DFT results

We ran r²SCAN on r²SCAN+rVV10 geometries on a surface Ti atom (bonded to 5 O, and to N of the adsorbate; 1.6 Å below the adsorbate-free surface's top heavy atom) beside intact adsorbed 1,2,4-triazole on hydroxylated anatase TiO2(001) surface (4.7 terminal OH/nm²) (0.78 nm⁻² coverage) (remark: the real surface's full reconstruction is left out) and found that its Bader charge on Ti in the ground state is 2.33 e and its final-state partial charge on Ti from Bader analysis, including the charge of the core hole is 2.12 e.
We ran rev-vdW-DF2 on an ordered monolayer of the sulfonic acid C12H26O3S (R-SO3H → RSO3* + H*, R = dodecyl, H* on a surface anion) on bare tetragonal SrTiO3(001), SrO-ended (Γ = 2.2 molecules nm⁻², 2/cell) (remark: this kind of calculation missed its lab check; such changes were mostly too negative) and found that its vacuum level shift ΔE_vac on coating, excluding band bending is 0.89 eV.
We ran B3LYP-D4/C-PCM on the third transition state in the aqueous cleavage of the Si-O bond of SiF3-OSi(OH)3 (a cluster model of SiO2) by water (helped by acetic acid) (3 further explicit waters, etchant at 1 mol/L, associative path; at this point: 2 H transfers) and found that its distance between the central Si and the leaving O is 1.852 angstrom and its modulus of the imaginary frequency ω_i is 577 cm⁻¹.
We ran TASK on B on Si's site with added H near the interface of SiO2 on Si0.75Ge0.25(001) strained to Si (3.5 angstroms inside the Si0.75Ge0.25 from interface 1) (remark: one site in one model; one charge is only metastable; the same calculation in HSE06 missed its lab check) and found that its thermodynamic charge-state transition energy (0/-1) from the valence band top of Si0.75Ge0.25 is 0.88 eV.
We ran HSE06 at r²SCAN's lattice on the N-Sc pair (N_i–Sc_Ga) in hexagonal GaN (charge state +1, Cs symmetry) and found that its length of the defect's N-N bond is 1.249 angstrom.
When the gas-phase ligand exchange SiH(CH3)3 + Si(CH3)3(N(CH3)2) → SiH(CH3)2(N(CH3)2) + Si(CH3)4 is calculated with ωB97X-D3(BJ), the reacting Si-C bond length in reactant 1 is 1.87 angstrom, the BO_Mayer(Si–C) of the reacting bond in reactant 1 is 1.11, the Hirshfeld charge of Si in the first reactant is 0.36 e, the length of the reacting Si–N bond in the second reactant is 1.74 angstrom, the Si–N Mayer bond order in the second reactant (reacting bond) is 1.07 and the Hirshfeld charge of the silicon atom in the second reactant is 0.41 e.
We ran B3LYP-D4/C-PCM on the first intermediate in the aqueous cleavage of the Si-Ge bond of Si(OH)2-Ge on an edge of a ten-atom cage cut from silicon and capped with H, as on a (100) face, with Si elsewhere (a cluster model of SiGe) by HF (3 further explicit waters, etchant at 1 mol/L, associative path; at this point: adduct) and found that its distance between the central Si and the leaving Ge is 2.616 angstrom, its length of the new Si-F bond is 1.741 angstrom and its entering group–reaction centre–leaving group bond angle is 177 deg.
We ran DD-RSH-CAM on As substituting for Mg (As_Mg) in ordered Mg0.125Zn0.875Se [F-43m] (ordered alloy) (remark: a charge may not be stable) and found that its (3+/2+) thermodynamic transition level above the valence band edge is 0.24 eV and its (3+/2+) thermodynamic transition level below the conduction band edge is 2.96 eV.
We ran HSE06 on a (V_O + 2H) defect near the interface of orthorhombic Hf0.5Zr0.5O2(100) on an amorphous SiO2 layer (depth into orthorhombic Hf0.5Zr0.5O2 from interface 1: 3.0 Å) (remark: one site in one model) and found that its M_tot (spin) for charge state 0 is 0.00 μB.
We ran r²SCAN ΔSCF on a Zn atom (neighbours O at 1.86, 1.91 and 2.02 Å; nearest metal Ga at 2.92 Å) in gallium zinc oxide (amorphous, 1 Ga per 5 Zn) (no defects, quench #4) (remark: not checked against measurements; a learned potential made the glass) and found that its Zn 2p chemical shift in binding energy, referenced to the average of all Zn sites in the defect-free film is 0.62 eV.
We ran HSE06 on r²SCAN geometries on an In atom (bonded to 5 O; 3.03 Å from the defect) at an O vacancy holding two H (charge +2; as one H on metal and a hydroxyl; the missing O was bonded to 2 In, 1 Ga and 1 Zn; nearest metals Zn at 2.0 Å, In at 2.2 Å, In at 2.3 Å, Ga at 2.5 Å and In at 3.4 Å) in amorphous In-Ga-Zn oxide (In:Ga:Zn = 1:2:1) (remark: such values missed their lab check, which had only other elements; a learned potential made the glass) and found that its ¹¹⁵In C_Q is -251 MHz.
We ran r²SCAN+rVV10 on the reaction N-H* + TiBr4 → N-TiBr3* + HBr (first ligand exchange) on β-Si3N4(0001) with 6.0 NH2 and 6.0 NH per nm² (1.50 nm² cell) and found that its length of the new titanium–nitrogen bond in the reaction product is 1.80 angstrom.
We ran HSE06 on the O-Nb pair (O_i–Nb_Zr) in monoclinic O2Zr (charge -2, spin 1/2, about C1 symmetry, nucleus: Nb with 8 O at 2.04 to 2.39 Å, part of the defect and with the most spin) (remark: transition-metal guests' couplings missed their lab check; the orbital term is left out, and may be large) and found that its anisotropic hyperfine constant b of ⁹³Nb (A∥ = a + 2b) is 98.4 MHz.
When the second transition state in the aqueous cleavage of the Si-O bond of Si(OH)2-O in the ring Si(OH)2O(SiH2O)4 (a cluster model of SiO2) by H2PO4⁻ (3 further explicit waters, etchant at 1 mol/L, associative path; at this point: Si-O breaks and H transfer) is calculated with B3LYP-D4/C-PCM, the distance between the central Si and the leaving O is 1.953 angstrom and the modulus of the imaginary frequency ω_i is 707 cm⁻¹.
When an O atom (bonded to 3 In and 1 Ga; 3.10 Å from the defect) at an O vacancy (charge 0; the missing O was bonded to 2 Ga and 1 Zn; nearest metals Ga at 1.5 Å, Ga at 1.7 Å, Zn at 2.1 Å, Ga at 3.2 Å and In at 3.5 Å) in In-Ga-Zn oxide (amorphous, 10:1:1 metal atomic ratio) is calculated with HSE06 on r²SCAN geometries (remark: such values missed their lab check; a learned potential made the glass; it may ionize in a larger cell), the ¹⁷O quadrupole coupling constant (C_Q) is -2.34 MHz.
We ran r²SCAN on C_O with added H near the a-HfO2/a-InGa3Zn2O8 interface (a-InGa3Zn2O8 side of interface 1, d = 1.9 Å) (remark: one site in one model; one charge is only metastable; the glass itself may hold the carrier; the passivant doesn't stay bonded at the defect; includes a wider rearrangement of the stack; its depth differs with its charge; the same calculation in HSE06 missed its lab check) and found that its defect level (+5/-1) above E_V of a-InGa3Zn2O8 is 2.28 eV.